First-principles data

CaSn2Sb2Te [P4/nmm] was studied in DFT-r2SCAN, where its share of sunlight that a flat surface absorbs equals 26 %, its plasmonic quality −ε1/ε2 at 532 nm equals 0.86, its reflectance at 532 nm equals 73 %, its transmittance of daylight through a film 10 nm thick equals 21 %, its contrast of the reflectance between polarisations at 532 nm equals 5 points and its ratio of the second-greatest to the greatest of the three principal plasma energies equals 1. MgZn7 [P-6m2] was studied in DFT-r2SCAN, where its share of sunlight that a flat surface absorbs equals 16 %, its plasmonic quality −ε1/ε2 at 532 nm equals 1.84, its reflectance at 532 nm equals 86 %, its transmittance of daylight through a film 10 nm thick equals 9 % and its contrast of the reflectance between polarisations at 532 nm equals 2 points.